{"formula": "gas-phase ion-pair formation e⁻ + GaH3(NCMe) → GaH2(NCMe)⁺ + H⁻ + e⁻", "case": "NCMe: acetonitrile", "xc": "ωB97M-V//ωB97X-D3(BJ)", "remark": "not checked against measurements", "thermochemical threshold at 0 K [eV]": 8.01}
{"formula": "gas-phase dissociative electron attachment e⁻ + Si(vinyl)Cl3 → SiCl3⁻ + C2H3", "xc": "CCSD(T)//ωB97X-D3(BJ)", "remark": "not checked against measurements", "thermochemical threshold at 0 K [eV]": 1.41}
{"formula": "the gas-phase dissociative ionization e⁻ + SbHCl2 → SbHCl + Cl⁺ + 2 e⁻", "xc": "r2SCAN-D4//ωB97X-D3(BJ)", "remark": "not checked against measurements", "thermochemical threshold at 0 K [eV]": 16.33}
{"formula": "gas-phase electron-impact dissociative ionization BH(PH₃) + e⁻ → PH₃⁺ + BH + 2e⁻", "xc": "ωB97M-V//ωB97X-D3(BJ)", "remark": "not checked against measurements", "thermochemical threshold at 0 K [eV]": 10.57}
{"formula": "gas-phase dissociative electron attachment e⁻ + AlMe2(SiCl3) → AlMe2⁻ + SiCl3", "xc": "ωB97M-V//ωB97X-D3(BJ)", "remark": "not checked against measurements", "thermochemical threshold at 0 K [eV]": 2.35}
{"formula": "gas-phase dissociative ionization e⁻ + ZrCl4(OMe2) → ZrCl4⁺ + Me2O + 2 e⁻", "xc": "ωB97M-V//ωB97X-D3(BJ)", "remark": "not checked against measurements", "thermochemical threshold at 0 K [eV]": 12.06}
{"formula": "gas-phase dissociative ionization e⁻ + Si(NH2)(OMe)3 → Si(OMe)3⁺ + NH2 + 2 e⁻", "xc": "r2SCAN-D4//ωB97X-D3(BJ)", "remark": "not checked against measurements", "thermochemical threshold at 0 K [eV]": 10.83}
{"formula": "the gas-phase dissociative ionization e⁻ + MoBr4 → MoBr3⁺ + Br + 2 e⁻", "xc": "r2SCAN-D4//ωB97X-D3(BJ)", "remark": "not checked against measurements", "thermochemical threshold at 0 K [eV]": 11.56}
{"formula": "the gas-phase dissociative electron attachment e⁻ + MoOF4 → MoOF3 + F⁻", "xc": "r2SCAN-D4//ωB97X-D3(BJ)", "remark": "not checked against measurements", "thermochemical threshold at 0 K [eV]": 1.47}
{"formula": "the gas-phase dissociative ionization e⁻ + YI2 → YI + I⁺ + 2 e⁻", "xc": "r2SCAN-D4//ωB97X-D3(BJ)", "remark": "not checked against measurements; includes a large, rough spin-orbit shift", "thermochemical threshold at 0 K [eV]": 14.39}
{"formula": "the gas-phase dissociative ionization e⁻ + TiCl(NH2) → TiCl + NH2⁺ + 2 e⁻", "xc": "B2GP-PLYP-D3(BJ)//ωB97X-D3(BJ)", "remark": "not checked against measurements", "thermochemical threshold at 0 K [eV]": 15.13}
{"formula": "gas-phase dissociative ionization e⁻ + Hguan → (CH3)2CHNHC(N(CH3)2)NC(CH3)2⁺ + H + 2 e⁻", "case": "parent molecule: N,N'-diisopropyl-N'',N''-dimethylguanidine", "xc": "r2SCAN-D4//ωB97X-D3(BJ)", "thermochemical threshold at 0 K [eV]": 7.85}